Relaxed structures from a DFT study of the gas-phase protolysis Hf(OH)2F2 + H2O → Hf(OH)3F + HF

They can include metastable forms and fragments. Learned potentials proposed many of the starting structures.

A free molecule (2 F, 2 H, 1 Hf and 2 O atoms, singlet), relaxed in ωB97X-D3(BJ):
7
pbc="F F F"
Hf 0.014 -0.459 -0.041
F 1.391 -1.46 -0.931
F -1.286 -1.701 0.637
O 0.785 0.505 1.424
H 1.146 1.061 2.11
O -0.828 0.709 -1.304
H -1.223 1.346 -1.895

A free molecule (1 F, 3 H, 1 Hf and 3 O atoms, singlet), relaxed in ωB97X-D3(BJ):
8
pbc="F F F"
Hf 0.329 -0.01 -0.126
F 2.13 -0.067 -0.816
O -0.338 -1.814 -0.034
H -0.756 -2.67 -0.005
O -0.743 1.052 -1.321
H -1.325 1.601 -1.839
O 0.38 0.785 1.626
H 0.323 1.123 2.516

The reactants' complex (2 F, 4 H, 1 Hf and 3 O atoms, singlet), relaxed in ωB97X-D3(BJ):
10
pbc="F F F"
Hf -0.446 0.034 -0.341
F 0.524 -0.972 -1.697
F -2.049 -0.803 0.326
O 0.657 0.964 1.028
H 0.721 1.907 1.198
O -1.125 1.519 -1.351
H -1.493 2.185 -1.925
O 0.687 -1.633 0.92
H 1.235 -1.066 1.488
H 1.289 -2.135 0.353
